Computed values

[SCAN] F2HLi (R-3m, No. 166), +2% biaxial strain in (0001), no Poisson relaxation: E_strain = 1.017 meV/atom, mean in-plane normal stress in the tension-positive convention = 1.943 GPa
[CHGNet 0.3.0+D3(BJ) (machine-learned potential)] Al4SSeTe2 (P3m1, No. 156), +3% biaxial strain in (0001), no Poisson relaxation: E_strain = 11.16 meV/atom, mean in-plane normal stress in the tension-positive convention = 2.075 GPa
[DFT (PBE)] MnRuO3 (R3c), +2% biaxial strain in the (0001) plane, other dimensions held (remark: doubtful): E_strain = 9.202 meV/atom
[PET-MAD-S 1.6 (machine-learned potential)] B20 NiSi (P213), +1.6% biaxial strain in the (001) plane, other dimensions held: E_strain = 5.632 meV/atom, mean in-plane normal stress in the tension-positive convention = 4.869 GPa
[PET-OMat-S (machine-learned potential)] manganese distannide (I4/mcm, No. 140), -1.5% (100) biaxial strain: E_strain = 5.747 meV/atom, mean in-plane normal stress in the tension-positive convention = -3.283 GPa
[MACE-MPA-0 (machine-learned potential)] Fe5Co3 (C2/m), -2.4% biaxial strain in the (001) plane: E_strain = 15.42 meV/atom, mean in-plane normal stress in the tension-positive convention = -8.955 GPa
[vdW-DF-cx] As4GaIn3 (P-43m, No. 215), uniaxial [111] strain of -0.8%: E_strain = 0.371 meV/atom, longitudinal stress in uniaxial tension (+) or compression (−) = -0.618 GPa
[PET-OMat-S (machine-learned potential)] MgS5Zn4 (R3m, No. 160), +3% (0001) biaxial strain: E_strain = 14.79 meV/atom, mean in-plane normal stress in the tension-positive convention = 3.626 GPa
[PBE+D3] demicheleite-(Br) (bismuth sulfobromide), +3% biaxial strain in (100), no Poisson relaxation: E_strain = 10.20 meV/atom, mean in-plane normal stress in the tension-positive convention = 1.734 GPa
[PBE+D3(BJ)] Mg3O4Zn (P-43m, No. 215), -0.5% (001) biaxial strain: E_strain = 0.177 meV/atom, mean in-plane normal stress in the tension-positive convention = -0.473 GPa
[DFT (PBE)] lead titanate (Amm2, No. 38), +2% biaxial strain in (001), no Poisson relaxation: E_strain = 9.629 meV/atom, mean in-plane normal stress in the tension-positive convention = 5.631 GPa
[PET-OMAD-S (machine-learned potential)] orthorhombic platinum monogermanide, under uniaxial strain of +2% in the [010] direction, other dimensions fixed: E_strain = 3.803 meV/atom, longitudinal stress in uniaxial tension (+) or compression (−) = 3.753 GPa
[DFT (r2SCAN)] GaInSeTe (Ima2, No. 46), +1.5% (001) biaxial strain: E_strain = 2.031 meV/atom, mean in-plane normal stress in the tension-positive convention = 0.778 GPa
[rigid-ion Morse (force field)] Ba2O6TiZr (Pmm2, No. 25), uniaxial [001] strain of +0.75% (remark: doubtful): E_strain = 0.606 meV/atom, longitudinal stress in uniaxial tension (+) or compression (−) = 1.853 GPa
[PET-OMAD-S (machine-learned potential)] MoNbRu2 (P4/mmm, No. 123), +1.5% biaxial strain in (100), no Poisson relaxation: E_strain = 11.35 meV/atom, mean in-plane normal stress in the tension-positive convention = 7.849 GPa
[DFT (r2SCAN)] CdO6Si2Zn (R3, No. 146), +4.5% (0001) biaxial strain: E_strain = 57.38 meV/atom, mean in-plane normal stress in the tension-positive convention = 20.05 GPa